{"compound": "ordered InZrSe1.5S1.5", "space_group": "#6", "system": "(001) biaxial strain, ε = +2%", "method": "r²SCAN", "longest distance from Se to its first shell of neighbours [Å]": 2.822, "strain normal to the (001) plane [%]": -0.501}
{"compound": "RbInBiH", "space_group": "#160", "method": "GGA-PBEsol", "remark": "without LO-TO splitting", "highest zone-center phonon [cm-1]": 1344}